Computed values

Compound; System; Functional; Remark; Mean energy change of the reaction on going from zero to this coverage [eV]
Cl-substituted H/4H-SiC(000-1) (one H atop each outermost C, 12.2 H per nm² replaced); reaction H(surface) + 1/2 Cl2(g) → Cl(surface) + 1/2 H2(g), 0.98 nm² slab cell; r²SCAN+rVV10; "this method missed its lab check on metals; a rebuilt layer, which a real surface needn't reach; on the hexagonally stacked one of this polytype's two terraces"; -0.23